First-principles data

r²SCAN+rVV10 gives TlHf4S8 (space group R-3m) a formation energy of -1.67 eV/atom.
r²SCAN gives InSiO3 (space group P1, triclinic) (non-spin-polarized) a formation energy of -2.28 eV/atom.